First-principles data

* β-gallium oxide in C2/m, Zn<sub>Ga</sub>-Zn<sub>Ga</sub> complex, charge -1, spin 1/2, on the Ga site with 4 O at a mean 1.84 Å and the Ga site with 4 O at a mean 1.84 Å, about Cs symmetry, nucleus: Ga with 4 O at 1.83 to 1.86 Å, 3.28 Å from the atom with the most spin, mean of 2 alike: PBEsol on HSE06 geometries nuclear quadrupole coupling constant (NQCC) of gallium-69 14.5 MHz, site spin magnetisation (Voronoi-cell integration) -0.001 electrons
* hexagonal gallium nitride, Ag<sub>i</sub> defect, charge +2, spin 1/2, about Cs symmetry, nucleus: Ga with 4 N at 1.90 to 1.95 Å, 1.9 Å from the atom with the most spin: r2SCAN on HSE06 geometries nuclear quadrupole coupling constant (NQCC) of gallium-69 16.6 MHz, site spin magnetisation (Voronoi-cell integration) -0.006 electrons